DFT results

Formula & Space group & System & Method & Remark & Result \\
\hline
SrMg6Al2 & P4/mmm & neutral Mg vacancy (site 2 of 3), 72-atom cell & HSE06 & - & D(E) averaged from about 0.4 eV below to about 0.4 eV above E$_F$ 0.397 states/eV per atom \\
monoclinic potassium rubidium bromide K$_5$RbBr$_6$ & Cm & - & r2SCAN+D4 & - & highest zone-center phonon frequency of the computed cell 149.1 cm⁻¹; mixing energy relative to RbBr and KBr in the R3m structure 0.588 meV/atom \\
(10$\bar{1}$0) PtPdSb$_2$ surface & P$\bar{3}$m1 & 3.6 Å thin film & r2SCAN & - & workfunction 5.18 eV \\
RuLaCa$_2$O$_6$ & Pc & Na replacing Ca (Na$_{Ca}$) (6-fold site), 1 out of 8 & r2SCAN+D3(BJ) & not the ground state & total magnetization of the cell 11 μB; largest atomic spin magnetic moment 1.690 μB \\
ordered In$_{0.5}$Ga$_{0.5}$S$_{0.5}$Te$_{0.5}$ & R3m & 2D slab, 2 layers thick & TM & doubtful & VBM depth below vacuum 5.98 eV \\
(10$\bar{1}$0) TlPdGd surface & P$\bar{6}$2m & 20.0 Å thin film & PBEsol & - & D(E) averaged from about 0.2 eV below to about 0.2 eV above E$_F$ 0.860 states/eV per atom; spin polarisation near the Fermi level -19.78 %; largest atomic spin magnetic moment 7.006 μB \\
(100) AlTa$_4$Si surface & I422 & 12.4 Å thin film & SOGGA & - & D(E) averaged from about 0.2 eV below to about 0.2 eV above E$_F$ 0.758 states/eV per atom \\
(11$\bar{2}$0) CoPtGe surface & P3m1 & 6.1 Å thin film & BEEF-vdW & - & D(E) averaged from about 0.2 eV below to about 0.2 eV above E$_F$ 0.839 states/eV per atom; spin polarisation near the Fermi level -41.44 %; largest atomic spin magnetic moment 1.677 μB \\
(110) VTiTa$_3$C$_5$ surface & I4mm & 6.6 Å thin film & HSE06 & - & theoretical energy gap 0.00 eV \\
Al$_2$Zn$_3$Ag$_3$ & C2/m & - & HSE06 & - & theoretical energy gap 0.00 eV \\
CuNiLaSi$_2$ & - & (100) surface slab, thickness: approx. 8 Å, indexing: ordered cell, substitution: Zn for outermost Cu & SOGGA & - & theoretical energy gap 0.00 eV \\
tetradymite-type Sb$_2$SeTe$_2$ & - & Ti replacing Sb (Ti$_{Sb}$), 1 out of 14 & mTASK & - & largest atomic spin magnetic moment 1.147 μB \\